Calculated properties

With r²SCAN, from the optical spectrum, we obtain for PdMg2 (Pnma) (wavelength: 633, thickness: 10) a plasma energy of the free electrons of 6.49 eV.